First-principles data

| compound | space group | system | theory | remark | result | expt. |
|---|---|---|---|---|---|---|
| W3ZrS6Te2 | Imm2 | +2% [001] uniaxial strain | optB88-vdW | - | theoretical band-gap energy 0.0 eV | - |
| Hf4CP | I41md | - | r²SCAN+rVV10 | - | formation energy from the elements -0.8 eV atom⁻¹ | - |
| Nb4Al2BC | P312 | lattice parameters set to Nb4Ga2BC values | OFR2 | - | DOS within ~0.4 eV of EF 0.374 states/eV per atom | - |
| K2UO4 | I4/mmm | - | r²SCAN | - | lattice parameter a 4.340 Å; lattice constant c 13.20 Å; crystal density 5.078 g/cm³; mean distance to the closest neighbouring atom 2.212 Å; minimum first-shell coordination distance d_min of O 1.927 Å; distance from oxygen to the furthest atom in its first coordination sphere 2.170 Å | a = 4.332, c = 13.138 Å (K2NiF4 type) |
| Nb3VSe10 | Pm | +2% (001) biaxial strain, out-of-plane dimension fixed | HSE03 | - | theoretical band-gap energy 0.3 eV | - |
| C7H5NO5 | P-1 | +0.8% (100) biaxial strain | DD-r²SCANH | - | theoretical lowest direct band-gap energy E_dir 5.173 eV | - |
| SrCu2Se4 | I41/a | +3.6% biaxial strain in the (001) plane, other dimensions held | HSE06 | - | theoretical band-gap energy 0.0 eV | - |
| MnFeCo16 | C2/m | - | PBEsol | - | formation energy from the elements 0.0 eV atom⁻¹ | - |
| AgIrS2 | P-3m1 | - | LDA | doubtful: it relaxed to a cell whose proportions differ from the given one's by over 8% | mean high-frequency relative permittivity 23.64; isotropically averaged refractive index n(λ → ∞) 4.862 | - |
| Eu2Zn7Al | P-4m2 | - | PBEsol+SOC | doubtful | DOS within ~0.2 eV of EF 1.137 states/eV per atom | - |
| ScGeBiTe4 | - | sheet, +3% biaxial strain in its plane | HSEsol | - | theoretical lowest direct band-gap energy E_dir 1.093 eV | - |
| Zn5Al2 | I4/mmm | under an applied pressure of 2.5 GPa | r²SCAN+SOC | - | mean atomic volume 15 Å^3/atom | - |
| SrNbNO2 | P4/mmm | - | PET-MAD-S 1.6 (machine-learned potential) | - | mean atomic volume 13 Å^3/atom | - |
| MgIn2SiO6 | R-3 | - | MACE-MPA-0 (machine-learned potential) | - | mean atomic volume 11 Å^3/atom | - |
| CsBe4As3 | P4/mmm | - | BEEF-vdW | - | average electron effective mass 0.39 m_0 | - |
| Li2MgI4 | Cmmm | - | rSCAN | - | theoretical lowest direct band-gap energy E_dir 4.203 eV | - |
| HfFeAl5 | P4/mmm | at 2.5 GPa | SCAN | - | DOS within ~0.2 eV of EF 0.373 states/eV per atom | - |
| W2CoPt | Pmmm | - | r²SCAN+SOC | - | DOS within ~0.2 eV of EF 0.602 states/eV per atom; maximum local spin moment 1.257 μB; magnitude of the largest atomic orbital magnetic moment 0.049 μB | - |
| FeOCl | P2/c | lattice parameters set to FeOBr values | rVV10+SOC | - | maximum local spin moment 3.618 μB; magnitude of the largest atomic orbital magnetic moment 0.030 μB | - |
| YVSe4 | I41/a | - | r²SCAN | - | formation energy from the elements -1.1 eV atom⁻¹ | - |
| HgPb4Se5 | R-3m | - | GFN1-xTB (tight binding) | - | lowest zone-centre optic mode frequency (negative when imaginary) 41.27 cm^-1 | - |
| KRb3Li4Te4 | I4mm | - | GLLB-SC | - | average electron effective mass 0.29 m_0 | - |
| Ba2In3GaO8 | P3 | - | MACE-MPA-0+D3(BJ) (machine-learned potential) | without LO-TO splitting | ω_max(Γ) 808 cm^-1 | - |
| Fe2Rh5Pt | I4/mmm | -1.5% (001) biaxial strain | OFR2 | - | magnetization M 1.0 Bohr magnetons per atom | - |